Simulation summary

r2SCAN gives Sc4Ni13C4 [Cmmm] a colour CIELAB (L*) of 78, a colour CIELAB (a*) of 2, a colour CIELAB (b*) of 4 and a colour CIELAB (C*) of 4.